compound, space group, case, method, remark, result, experimental value
ordered PtS0.25Se1.75, No. 6, "arsenic substituting for selenium (site 5 of 5), 14.3% As", rev-vdW-DF2, -, density of states within about 0.4 eV of the Fermi level 0.240 states/eV per atom, -
ordered Si0.5Ge0.25Sn0.25, No. 156, "arsenic substituting for germanium (next to 1 Si and 3 Sn), 1 in 8", DFT (LDA), -, substitution energy 0.12 eV, -
wurtzite gallium(III) antimonide(10-10) slab, No. 186, 3.7 Å film, DFT (LDA), -, electron affinity 3.82 eV, "GaSb (zinc blende, F-43m): electron affinity = 4.06 eV"
AlGa3Sc2N6, No. 156, -, DFT-PBE, doubtful: it includes the strain energy of another functional's geometry, energy of formation -0.79 eV/atom, -
CrPI, No. 160, -, rev-vdW-DF2, -, energy of formation 0.02 eV/atom, -
NiAs-type nickel monotelluride(11-20) slab, No. 194, 9.9 Å film, DFT (r2SCAN), -, computed band gap 0.00 eV, -
Cu2LaSi2, No. 139, -, DFT (r2SCAN), -, lattice constant a 4.153 Å; lattice constant c 9.875 Å, "a = 4.152, c = 9.932 Å (ThCr2Si2 type, powder, 300 K, X-ray diffraction)"
MnFeSe2, P-4m2, "sheet, 4 layers", rev-vdW-DF2, -, work function 4.60 eV, -